DFT results

Sr₂AlWO₆ (I4/mmm, tetragonal) by r2SCAN+U -> volume per atom 11.7 Å³ per atom
CuRuF₆ (P1̄, triclinic) by r²SCAN -> volume per atom 12.4 Å³ per atom